Computed values

rigid-ion Morse (force field) predicts that ordered Sr0.75Ca0.25O [Cmmm, no. 65] has a Hill-averaged shear modulus GH of 46.09 GPa, a Hill-averaged Young's modulus of 117.0 GPa, a Poisson's ratio νH in the Hill approximation of 0.269, a polycrystalline P-wave velocity of 5.555 km s⁻¹, a polycrystalline transverse sound velocity of 3.123 km s⁻¹ and a Debye temperature derived from elastic moduli of 409.6 K. DFT-r2SCAN predicts that Ga4CdS7 [C2/c, no. 15] has an average S-site bond length (first coordination sphere) of 2.280 Å. DFT-PBEsol predicts that InAg2Au2 [C2/c, no. 15] has a formation energy from the elements of -0.13 eV/atom. DFT-HSE06 predicts that BaScAgTe3 [Cmcm] has a theoretical band-gap energy of 0.95 eV. DFT-PBEsol predicts that Sr5N2Se2 [C2/m, no. 12] (+1.5% (001) biaxial strain) has a theoretical band-gap energy of 0.66 eV. DD-r2SCANH+SOC gives C4H4I2CdN2 [C2/c, no. 15] a theoretical band-gap energy of 3.69 eV. r2SCAN+SOC predicts that MoZrSnSe6 [P3m1, no. 156] (remark: doubtful: it includes the strain energy of another functional's geometry) has a formation energy from the elements of -0.75 eV/atom. MACE-MPA-0 (machine-learned potential) predicts that Zr4N3 [R3m] has a mean atomic volume of 14.1 Å³/atom. SevenNet-l3i5 (machine-learned potential) predicts that Zn2Ni2NbTi [P-3m1, no. 164] has a frequency of the lowest Γ-point optical mode (negative values denote imaginary frequencies) of 79.80 cm-1. DFT (LDA) gives NiPtCo3Cu5 [P4mm, no. 99] a density of states N(E) averaged over approximately EF ± 0.2 eV of 1.123 states/eV per atom, a near-EF spin polarization of -65.14 % and a highest spin magnetic moment among all atomic sites of 1.584 μB. DFT-r2SCAN predicts that Sn2Mo15Se19 [R-3c, no. 167] (-2% (0001) biaxial strain) has a strain along the (0001) plane normal of 2.178 %. DFT-HSE06 gives Al2NiIr2MnHf2 [P-4m2, no. 115] a B0 of 203 GPa. BEEF-vdW predicts that Zr2Pt2Te3Se5 [Pm] has a mean atomic volume of 28.1 Å³/atom. DFT-r2SCAN predicts that Mg4CaBaAs4 [Cmmm, no. 65] has a median energy of optical excitations of 3.912 eV. DFT-r2SCAN gives RbLi3S2 [C2/m] (+2.25% biaxial strain in the (100) plane) a theoretical band-gap energy of 3.67 eV. MACE-MPA-0 (machine-learned potential) predicts that HfV2C2 [Immm] has a Hill-averaged shear modulus GH of 126.7 GPa, a Hill-averaged Young's modulus of 314.0 GPa, a Poisson's ratio νH in the Hill approximation of 0.239, a polycrystalline P-wave velocity of 6.630 km s⁻¹, a polycrystalline transverse sound velocity of 3.882 km s⁻¹ and a Debye temperature derived from elastic moduli of 559.3 K.